DFT results

a mean-field microkinetic model on r2SCAN+rVV10//rev-vdW-DF2 (worse than guessing on published processes) run on thermal ALD growth of iridium on Ir(111) using Ir(acac)(CO)2–O2–NH3 cycles, doses: 10 Pa for 2 s then 100 Pa for 10 s then 100 Pa for 10 s, with 5 s purges, acac: acetylacetonate (remark: this model missed its lab check; the model has no sink for the precursor's carbon, so any that stays limits growth; no sign that the precursor is stable) finished: upper edge of the ALD window within the scanned range of 50 to 400 °C = 350 °C
a mean-field microkinetic model on r2SCAN+rVV10//rev-vdW-DF2 (worse than guessing on published processes) run on thermal ALD of Ru on Ru(0001) from Ru(MeCp)2, then O2, then H2, doses: 10 Pa for 2 s then 100 Pa for 10 s then 100 Pa for 10 s, with 5 s purges (remark: this model missed its lab check; the model has no sink for the precursor's carbon, so any that stays limits growth; no sign that the precursor is stable) finished: upper edge of the ALD window within the scanned range of 50 to 400 °C = 400 °C
a mean-field microkinetic model on rev-vdW-DF2 (worse than guessing on published processes) run on thermal ALD of RuSi on Ru/Si-terminated CsCl-type RuSi(110) from Ru(acac)2(CO)2, then SiHCl3, then H2, doses: 10 Pa for 2 s then 100 Pa for 10 s then 100 Pa for 10 s, with 5 s purges, acac: acetylacetonate (remark: this model missed its lab check; the model has no sink for the precursor's carbon, so any that stays limits growth; no sign that the precursor is stable; some by-products' volatility is assumed; saturation is unsure, as dense layers rebuild the surface; the precursor may go on decomposing, so the real window may end far lower; the film may be impure) finished: upper edge of the ALD window within the scanned range of 50 to 400 °C = 400 °C
a mean-field microkinetic model on rev-vdW-DF2 (worse than guessing on published processes) run on thermal Rh ALD on Rh(111) with (ethylcyclopentadienyl)(1,5-cyclooctadiene)rhodium(I) as the precursor and H2O2 as the co-reactant, doses: 10 Pa for 2 s then 100 Pa for 10 s, with 5 s purges, cod: 1,5-cyclooctadiene (remark: this model missed its lab check; the model has no sink for the precursor's carbon, so any that stays limits growth; no sign that the precursor is stable; rests on which adsorbates are assumed to crowd each other; the precursor may go on decomposing, so the real window may end far lower; the film may be impure) finished: upper edge of the ALD window within the scanned range of 50 to 400 °C = 400 °C
a mean-field microkinetic model on rev-vdW-DF2 (worse than guessing on published processes) run on thermal atomic layer deposition of Mo on Mo(110) using Mo(CO)6, O2 and CH3OH, pulsed in that order, doses: 10 Pa for 2 s then 100 Pa for 10 s then 100 Pa for 10 s, with 5 s purges (remark: this model missed its lab check; the model has no sink for the precursor's carbon, so any that stays limits growth; no sign that the precursor is stable; saturation is unsure, as dense layers rebuild the surface; rests on which adsorbates are assumed to crowd each other; the precursor may go on decomposing, so the real window may end far lower; the film may be impure) finished: upper edge of the ALD window within the scanned range of 50 to 400 °C = 125 °C
a mean-field microkinetic model on rev-vdW-DF2 (worse than guessing on published processes) run on thermal ALD of Co on Co(0001) from CoCl2, then NH3, then H2, doses: 10 Pa for 2 s then 100 Pa for 10 s then 100 Pa for 10 s, with 5 s purges (remark: this model missed its lab check; growth may be false or begin too cold, as the functionals may put it too far downhill; the precursor would condense; the film may be impure) finished: upper edge of the ALD window within the scanned range of 50 to 400 °C = 300 °C
a mean-field microkinetic model on optB88-vdW//rev-vdW-DF2 (worse than guessing on published processes) run on thermal ALD of RhAl on Al/Rh-terminated RhAl(110) from RhCp(CO)2, then Al(CH3)2Cl, then H2, doses: 10 Pa for 2 s then 100 Pa for 10 s then 100 Pa for 10 s, with 5 s purges (remark: this model missed its lab check; the model has no sink for the precursor's carbon, so any that stays limits growth; no sign that the precursor is stable; near this end, the cycles swing, perhaps falsely, and their mean is taken) finished: upper edge of the ALD window within the scanned range of 50 to 400 °C = 350 °C
a mean-field microkinetic model on RPBE//rev-vdW-DF2 (worse than guessing on published processes) run on IrSi thermal ALD (surface: Si-terminated IrSi(011), axes: b < a < c, pulse 1: Ir(acac)(CO)2, pulse 2: SiH3N(CH3)2), doses: 10 Pa for 2 s then 100 Pa for 10 s, with 5 s purges, acac: acetylacetonate (remark: this model missed its lab check; growth from the precursor alone may be false; the precursor already loosens a ligand as it lands; the model has no sink for the precursor's carbon, so any that stays limits growth; no sign that the precursor is stable; saturation is unsure, as dense layers rebuild the surface) finished: upper edge of the ALD window within the scanned range of 50 to 400 °C = 400 °C
a mean-field microkinetic model on optB88-vdW//rev-vdW-DF2 (worse than guessing on published processes) run on thermal ALD of CoSi2 on Si-terminated CoSi2(111) from Co(tmeda)Cl2, then SiH3Cl, doses: 10 Pa for 2 s then 100 Pa for 10 s, with 5 s purges, tmeda: tetramethylethylenediamine (remark: this model missed its lab check; growth from the precursor alone may be false; the precursor already loosens a ligand as it lands; the model has no sink for the precursor's carbon, so any that stays limits growth; no sign that the precursor is stable; some by-products' volatility is assumed; saturation is unsure, as dense layers rebuild the surface; a dose's limit may be the assumed depth at some temperatures) finished: upper edge of the ALD window within the scanned range of 50 to 400 °C = 400 °C